- Ba3Al2P4 (space group C2/c): r²SCAN+rVV10 E_form -1.18 eV per atom
- perovskite strontium germanate: r²SCANh E_form -2.45 eV per atom
- Ti5Sn3 (space group P63/mcm): r²SCAN+rVV10 E_form -0.42 eV per atom
- Ba3US7 (space group Imm2): DFT (r2SCAN) E_form -1.89 eV per atom
- Na2ZnS2 (space group Ibam): r²SCAN+rVV10 E_form -1.17 eV per atom
- GaAl2P3 (space group Pmn21): DFT (r2SCAN) E_form -0.67 eV per atom
- Nd5Bi4Te (space group I4/m): r²SCAN+rVV10 E_form -1.33 eV per atom
- MnAl3 (space group P-6m2): DFT (r2SCAN) E_form -0.16 eV per atom; vs experiment: MnAl3 (phase not stated): formation enthalpy -15.3 kcal/mol (298 K)
- BaPt5Ge12 (space group C2/m): DFT (r2SCAN) E_form -0.39 eV per atom
- ZnSnSb2 (space group I-42d): DFT (r2SCAN) E_form -0.11 eV per atom
- L21 Co2TaGa: r²SCAN+rVV10 E_form -0.38 eV per atom
- stannite Ag2CdGeSe4: r²SCAN+rVV10 E_form -0.34 eV per atom
- Ba2ZnV2O8 (space group P21/c): r²SCAN+U E_form -2.77 eV per atom
- KTlCO3 (space group P-3m1): r²SCAN+rVV10 E_form -1.59 eV per atom
- AlTiN2 (space group R-3m): DFT (LDA) E_form -1.75 eV per atom
- Y6BiS3 (space group P21/m): r²SCANh E_form -1.55 eV per atom
- Gd2NiP2 (space group P63/mmc): DFT (r2SCAN) E_form -1.47 eV per atom
- alpha-boron oxide: r²SCAN+rVV10 E_form -2.58 eV per atom; vs experiment: formation enthalpy -1272.8 kJ/mol (α (hexagonal), single crystal)
- Ba3Mo2O8 (space group C2/c): DFT (r2SCAN) E_form -2.67 eV per atom
- Hf4N3 (space group R-3m): DFT (r2SCAN) E_form -1.64 eV per atom
- ZrTi (space group Pm-3m), treated as non-magnetic: r²SCAN+rVV10 E_form 0.16 eV per atom
- InGaSe2 (space group P3m1): rev-vdW-DF2 E_form -0.40 eV per atom
- YPt8P2 (space group C2/m): DFT (r2SCAN) E_form -0.71 eV per atom
- Mg2Ge3O8 (space group P4332): HSEsol E_form -2.15 eV per atom
- Rb24CaCd7I40 (space group I-4m2): HSEsol E_form -1.36 eV per atom
- CuGeSiP3 (space group Cm): DFT-PBEsol E_form -0.17 eV per atom
- LiCu6Zn3 (space group P21/m): DFT (r2SCAN) E_form -0.08 eV per atom
- RbBaPS4 (space group Pnma): hybrid DFT (HSE06) E_form -1.34 eV per atom
- magnesium pyroborate (space group P-1): hybrid DFT (HSE06) E_form -2.73 eV per atom
- Ru63Cu (space group Fmm2): DFT (r2SCAN) E_form 0.02 eV per atom
- Zr6Ru7Al16 (space group Fm-3m): DFT (r2SCAN) E_form -0.70 eV per atom
- Ca2TiO4 (space group Fd-3m): DFT (r2SCAN) E_form -3.30 eV per atom